compound  space group  theory  remark  result
Bi2TeI  R-3m, No. 166  r2SCAN + spin-orbit coupling  The undoped crystal's own electrons and holes change the coefficient by 10 μV/K or more up to 10²⁰ per cm³ at 300 K, up to 10²⁰ at 600 K and up to 10²¹ at 900 K, and the second set's often at heavier doping and lower temperature too. Those values, of which some even have their sign reversed, hang on the overlap, and on giving electrons and holes the same relaxation time. r2SCAN can close a real gap. HSE06 gives these bands no gap  thermopower S (undoped, a direction, 600 K) -5 μV K⁻¹; thermopower S (undoped, a direction, 900 K) 0 μV K⁻¹; thermopower S (undoped, c direction, 300 K) 124 μV K⁻¹; thermopower S (undoped, c direction, 600 K) -11 μV K⁻¹; thermopower S (undoped, c direction, 900 K) -77 μV K⁻¹
tetragonal ruthenium sesquisilicide  P-4c2, No. 116  r2SCAN + spin-orbit coupling  The undoped crystal's own electrons and holes change the coefficient by 10 μV/K or more up to 10¹⁸ per cm³ at 600 K and up to 10¹⁹ at 900 K, and the second set's often at heavier doping and lower temperature too. Those values hang on the gap, and on giving electrons and holes the same relaxation time. HSE06 gives these bands a gap of 0.87 eV  thermopower S (undoped, a direction, 300 K) 114 μV K⁻¹
Y3CuGeS7  P6_3, No. 173  r2SCAN + spin-orbit coupling  -  thermopower S (undoped, a direction, 900 K) -192 μV K⁻¹; thermopower S (undoped, c direction, 900 K) -1154 μV K⁻¹
AgCuIn2Se4  I-42m  HSE06 + spin-orbit coupling  -  thermopower S (undoped, a direction, 300 K) -751 μV K⁻¹; thermopower S (undoped, a direction, 600 K) -370 μV K⁻¹; thermopower S (undoped, a direction, 900 K) -237 μV K⁻¹; thermopower S (undoped, c direction, 300 K) -805 μV K⁻¹; thermopower S (undoped, c direction, 600 K) -394 μV K⁻¹; thermopower S (undoped, c direction, 900 K) -255 μV K⁻¹
Ca3Cu2Zn2P4  P-3m1, No. 164  HSE06 + spin-orbit coupling  -  S (undoped, 300 K) 492 μV K⁻¹
Ba2ZnN2  I4/mmm, No. 139  HSE06 + spin-orbit coupling  -  thermopower S (undoped, a direction, 600 K) 220 μV K⁻¹
Sc2Ir5SiB2  P4/mbm, No. 127  r2SCAN + spin-orbit coupling  The undoped crystal's own electrons and holes change the coefficient by 10 μV/K or more up to 10²¹ per cm³ at 300 K, up to 10²¹ at 600 K and up to 10²¹ at 900 K, and the second set's often at heavier doping and lower temperature too. Those values, of which some even have their sign reversed, hang on the overlap, and on giving electrons and holes the same relaxation time. r2SCAN can close a real gap. HSE06 gives these bands no gap  thermopower S (undoped, a direction, 300 K) -9 μV K⁻¹
LiLaGe2  Pnma, No. 62  r2SCAN + spin-orbit coupling  The undoped crystal's own electrons and holes change the coefficient by 10 μV/K or more up to 10²¹ per cm³ at 300 K, up to 10²¹ at 600 K and up to 10²¹ at 900 K, and the second set's often at heavier doping and lower temperature too. Those values, of which some even have their sign reversed, hang on the overlap, and on giving electrons and holes the same relaxation time. r2SCAN can close a real gap. HSE06 gives these bands no gap  S (undoped, 900 K) -6 μV K⁻¹
Ba2AlTe4  P21/m  r2SCAN + spin-orbit coupling  The undoped crystal's own electrons and holes change the coefficient by 10 μV/K or more up to 10²⁰ per cm³ at 300 K, up to 10²¹ at 600 K and up to 10²¹ at 900 K, and the second set's often at heavier doping and lower temperature too. Those values, of which some even have their sign reversed, hang on the overlap, and on giving electrons and holes the same relaxation time. r2SCAN can close a real gap. HSE06 gives these bands no gap  intrinsic Seebeck coefficient along the second most conductive axis at 900 K 17 μV K⁻¹; 600 K undoped thermopower along the axis of third-highest σ 16 μV K⁻¹
grumiplucite (Bi2HgS4)  -  HSE06 + spin-orbit coupling  -  S (undoped, 600 K) -483 μV K⁻¹
La3AsS6  Cmc2_1, No. 36  r2SCAN + spin-orbit coupling  -  S (undoped, 900 K) 159 μV K⁻¹
ruthenium ditelluride  Pa-3, No. 205  HSE06 + spin-orbit coupling  -  S (undoped, 600 K) -314 μV K⁻¹; S (undoped, 900 K) -244 μV K⁻¹
NbNiTe5  Cmcm  HSE06 + spin-orbit coupling  -  thermopower S (undoped, c direction, 300 K) -10 μV K⁻¹; thermopower S (undoped, c direction, 600 K) -19 μV K⁻¹; thermopower S (undoped, c direction, 900 K) -30 μV K⁻¹
CaCuScTe3  P2_1/m, No. 11  HSE06 + spin-orbit coupling  -  Seebeck coefficient α (undoped, direction of maximum σ, T = 300 K) 62 μV K⁻¹; intrinsic Seebeck coefficient along the second most conductive axis at room temperature -367 μV K⁻¹
YAsOSe2  P4/nmm, No. 129  r2SCAN + spin-orbit coupling  The undoped crystal's own electrons and holes change the coefficient by 10 μV/K or more up to 10¹⁸ per cm³ at 300 K, up to 10¹⁹ at 600 K and up to 10²⁰ at 900 K, and the second set's often at heavier doping and lower temperature too. Those values, of which some even have their sign reversed, hang on the gap, and on giving electrons and holes the same relaxation time. r2SCAN usually makes a gap too narrow  S (undoped, 600 K) -8 μV K⁻¹
ordered BaTe0.5Se2.5  Cm, No. 8  r2SCAN + spin-orbit coupling  The undoped crystal's own electrons and holes change the coefficient by 10 μV/K or more up to 10¹⁸ per cm³ at 600 K and up to 10¹⁹ at 900 K, and the second set's often at heavier doping and lower temperature too. Those values, of which some even have their sign reversed, hang on the gap, and on giving electrons and holes the same relaxation time. r2SCAN usually makes a gap too narrow. HSE06 gives these bands a gap of 0.99 eV  S (undoped, 300 K) 28 μV K⁻¹